First-principles data

Within r2SCAN+rVV10, amorphous ZnGeOx (Zn:Ge = 79:21) (remark: a learned potential made the glass) is found to have an amorphous limit of thermal conductivity (Cahill–Pohl) at room temperature of 0.92 W/m-K, a glass-limit thermal conductivity from Cahill's formula for T ≫ ΘD of 1.0 W/m-K, a longitudinal acoustic velocity of 4.89 km s⁻¹ and a transverse speed of sound of 2.46 km s⁻¹. Within r2SCAN+rVV10, amorphous Zr0.5La0.38Si0.12Ox (remark: a learned potential made the glass) is found to have an amorphous limit of thermal conductivity (Cahill–Pohl) at room temperature of 0.92 W/m-K, a glass-limit thermal conductivity from Cahill's formula for T ≫ ΘD of 1.0 W/m-K, a longitudinal acoustic velocity of 5.39 km s⁻¹ and a transverse speed of sound of 2.76 km s⁻¹.